Simulation summary

DFT (r2SCAN) run on Ca3Au4Al2 (C2/m) finished: spectral width of the indefinite-permittivity range = 0.00 eV, average imaginary part of the interband relative permittivity (800–2500 nm) = 41
DFT (r2SCAN) run on SrPd4As2 (Cmmm) finished: rigidity modulus = 29.4 GPa, tensile modulus = 78.9 GPa, Poisson ratio (ν) = 0.34, ρ = 8.45 g/cm3, modulus of hydrostatic compression = 82.6 GPa, universal anisotropy index A^U = 3.6
r2SCAN+U run on V6O7F5 (Pm) finished: DOS at E_F = 0.27 per eV per atom
DFT (r2SCAN) run on Zr4Ni3Ir (Pmm2) finished: plasma frequency = 3.27 eV, √⟨v_F²⟩ = 3.20 ×10⁵ m/s, ρλ = 16.6 ×10⁻¹⁶ Ω m², plasma frequency along the direction where it is lowest = 2.95 eV, Drude plasma energy (maximum over directions) = 3.44 eV, best-axis ρλ = 14.7 ×10⁻¹⁶ Ω m²
r2SCAN+rVV10 run on SrB2Se4 (R-3) finished: effective mass of holes in the a–b plane = 3.1 m_e, hole effective mass along c = 0.96 m_e
r2SCAN+rVV10 run on C11H10Br2O2 (P-1) finished: average partial charge on carbon by Bader partitioning = 0.17 e, average partial charge on hydrogen by Bader partitioning = 0.08 e, average partial charge on oxygen by Bader partitioning = -1.19 e, average partial charge on bromine by Bader partitioning = -0.12 e
r2SCAN+rVV10 run on SiP4H8 (P21/c) finished: C44 = 5.5 GPa, C55 = 4.9 GPa, C66 = 3.9 GPa, C15 = -0.9 GPa, C25 = -0.1 GPa, C35 = -0.9 GPa
r2SCAN+rVV10 run on Rb2ZrAs2S6 (P-3) finished: K/G = 1.97, longitudinal acoustic velocity = 4.16 km/s, transverse sound velocity = 2.29 km/s, average speed of sound = 2.55 km/s, T_Debye = 254 K, κ_ph,min = 0.54 W/(m·K)